Simulation summary

compound & symmetry & functional & calculated E$_g$^dir [eV] \\
\hline
K4MgH6 & P4/mnc & DFT-r2SCAN & 3.15 \\